Calculations on the reaction CH3CH2I* → C2H5* + I* on Rh(111) precovered with 9.9 CO per nm² (1.01 nm² cell) with RPBE//rev-vdW-DF2 yield a reverse E_a relative to isolated adsorbed products of 0.78 eV and a coverage-induced shift of the transition-state energy from its clean-surface value, both relative to the gas phase of 1.88 eV.
With rev-vdW-DF2, we obtain for the reaction SiH3CH3* → CH3* + SiH3* on Co/Si-terminated CoSi(100) precovered with 3.2 Me-amd per nm² (1.56 nm² cell, Me-amd: N,N'-dimethylacetamidinate) (remark: this method missed its lab check on clean surfaces' barriers; the layer has a lower arrangement that the search missed) a reverse E_a relative to isolated adsorbed products of 1.42 eV and a transition-state energy relative to the gas-phase reactant of 0.78 eV.
Calculations on HCOOH* → COOH* + H* on EtCp-precovered Ir(111) (1.2 EtCp/nm²) (supercell area of 1.61 nm²) with RPBE//rev-vdW-DF2 yield a reverse E_a relative to isolated adsorbed products of 1.17 eV.
Calculations on the reaction H2* → 2 H* on Si-terminated PtSi(011) (axes b < a < c) precovered with 15.8 Si per nm² (supercell area of 1.58 nm²) with optB88-vdW//rev-vdW-DF2 (remark: the same calculation in rev-vdW-DF2 missed its lab check on clean surfaces' barriers; the surface itself rearranges; the layer rearranges into a lower form than its reference; an adsorbed state may be short-lived; the search may have missed a lower arrangement of the layer) yield a reverse E_a relative to isolated adsorbed products of 2.15 eV.
Calculations on CH3CH2I* → C2H5* + I* over Ru(0001) with a C2H5 precoverage of 4.9 per nm² (supercell area of 1.02 nm²) with RPBE//rev-vdW-DF2 (remark: the layer has a lower arrangement that the search missed; the program warned about an electronic state; the search may have missed a lower arrangement of the layer) yield a reverse E_a relative to isolated adsorbed products of 1.61 eV and a coverage-induced shift of the transition-state energy from its clean-surface value, both relative to the gas phase of 1.42 eV.
With optB88-vdW//rev-vdW-DF2, we obtain for the TaCl* → Ta* + Cl* step on Al-terminated Al3Ta(110) carrying a preadsorbed aluminum density of 17.2 per nm² (supercell area of 1.4 nm²) (remark: the same calculation in rev-vdW-DF2 missed its lab check on clean surfaces' barriers; the surface itself rearranges; an adsorbed state may be short-lived; a lower path, on which other bonds change too, may exist) a reverse E_a relative to isolated adsorbed products of 0.22 eV.
With rev-vdW-DF2, we obtain for the reaction N(CH3)2* → CH3NCH2* + H* on Si-terminated NbSi2(10-12) precovered with 5.9 N per nm² (1.53 nm² cell) (remark: this method missed its lab check on clean surfaces' barriers; the surface itself rearranges; the layer rearranges into a lower form than its reference; the layer has a lower arrangement that the search missed; the barrier may be too low, as DFT didn't follow the whole path) a reverse E_a relative to isolated adsorbed products of 1.26 eV.
With RPBE//rev-vdW-DF2, we obtain for the reaction Si3H8* → SiH3SiH2SiH2* + H* on Si-terminated IrSi(011) (axes b < a < c) precovered with 2.5 CH2CHCH2 per nm² (supercell area of 1.57 nm²) (remark: the layer rearranges into a higher form than its reference, and a lower one may exist; an adsorbate has partly split; an adsorbed state may be short-lived; the saddle has no imaginary mode on a rigid slab; the saddle is mainly another motion than the bond's breaking) a reverse E_a relative to isolated adsorbed products of 1.35 eV.
With r²SCAN+rVV10//rev-vdW-DF2, we obtain for dissociation of adsorbed SiCl4 into SiCl3* and Cl* on the Ru/Si-terminated (110) surface of CsCl-type RuSi at an extra Si precoverage of 14.4 nm⁻² (supercell area of 0.97 nm²) (remark: the same calculation in rev-vdW-DF2 missed its lab check on clean surfaces' barriers; the surface itself rearranges; DFT didn't follow the whole path) a reverse E_a relative to isolated adsorbed products of 1.68 eV.
Calculations on AlH(CH3)2* → Al(CH3)2* + H*, Al/Ni-terminated NiAl(110), 2.4 acac nm⁻² precoverage (1.64 nm² cell, acac: acetylacetonate) with optB88-vdW//rev-vdW-DF2 (remark: the same calculation in rev-vdW-DF2 missed its lab check on clean surfaces' barriers; the layer rearranges into a lower form than its reference) yield a reverse E_a relative to isolated adsorbed products of 0.56 eV.
With r²SCAN+rVV10//rev-vdW-DF2, we obtain for TaBr* → Ta* + Br* on Si-terminated TaSi2(10-12) with 3.9 Cl/nm² precoverage (supercell area of 1.53 nm²) (remark: the same calculation in rev-vdW-DF2 missed its lab check on clean surfaces' barriers; an adsorbed state may be short-lived; only an estimate, as no saddle converged) a reverse E_a relative to isolated adsorbed products of 0.65 eV.
With rev-vdW-DF2, we obtain for the decomposition of Rh(CH2CHCH2)(CO)* to Rh(CO)* + CH2CHCH2* on AlCl-covered Al/Rh-terminated RhAl(110) at 4.9 AlCl/nm² (supercell area of 1.01 nm²) (remark: this method missed its lab check on clean surfaces' barriers) a reverse E_a relative to isolated adsorbed products of 1.02 eV and a coverage-induced shift of the transition-state energy from its clean-surface value, both relative to the gas phase of -0.77 eV.
With optB88-vdW//rev-vdW-DF2, we obtain for NiCl2* ⟶ NiCl* + Cl* on a 8.7 nm⁻² Cl-precovered, Si-terminated NiSi2(111) surface (supercell area of 1.15 nm²) (remark: the same calculation in rev-vdW-DF2 missed its lab check on clean surfaces' barriers; the surface itself rearranges; the layer rearranges into a higher form than its reference, and a lower one may exist; the saddle has no imaginary mode on a rigid slab) a reverse E_a relative to isolated adsorbed products of 1.03 eV.
Calculations on the surface step SiH2I2* → SiH2I* + I* on the Si-terminated (011) facet of MnP-structured RhSi (axis convention b < a < c) at 12.6 Si/nm² precoverage (supercell area of 1.58 nm²) with RPBE//rev-vdW-DF2 (remark: the search may have missed a lower arrangement of the layer) yield a reverse E_a relative to isolated adsorbed products of 1.28 eV and a transition-state energy relative to the gas-phase reactant of 0.56 eV.
With optB88-vdW//rev-vdW-DF2, we obtain for the reaction Cu(P(CH3)3)(acac)* → Cu(P(CH3)3)* + acac* on Al-terminated θ-CuAl2(001) precovered with 10.9 Al per nm² (1.83 nm² cell, acac: acetylacetonate) (remark: the same calculation in rev-vdW-DF2 missed its lab check on clean surfaces' barriers; the surface itself rearranges; the layer rearranges into a higher form than its reference, and a lower one may exist; the saddle has no imaginary mode on a rigid slab; an earlier saddle may be higher; the top lies below the separated reactants or products) a reverse E_a relative to isolated adsorbed products of 1.41 eV.